{"formula": "galena (PbS)", "sg": "Fm-3m", "xc": "BLYP", "elastic constant C33 [GPa]": 103, "elastic constant C44 [GPa]": 20.8, "elastic constant C66 [GPa]": 20.8, "experiment": "C44 = 24.8 GPa (galena, single crystal, 298 K)"}